Computed values

Within PBEsol, GaAl4PSb4 (space group Imm2) is found to have an orientationally averaged effective hole mass (harmonic average) of 0.303 m0, a polycrystalline shear modulus in the Voigt-Reuss-Hill approximation of 31.60 GPa, a Hill-averaged Young's modulus of 80.08 GPa, a Poisson's ratio (Hill) of 0.267 and a calculated Vickers hardness (empirical relation) of 4.772 GPa.
Within HSE03, orthorhombic Nb11Mo (0 1 0) (space group Cmmm, orthorhombic) (13.8 Å film) is found to have a workfunction of 4.62 eV.